DFT results

[r2SCAN meta-GGA] ThMn7Pt23Au (Amm2): density = 17.69 g cm⁻³, decomposition energy ΔE_d (compound minus competing phases) = 58 meV atom⁻¹, E_coh per atom = 5.63 eV/atom, DOS(E_F) = 0.73 per eV per atom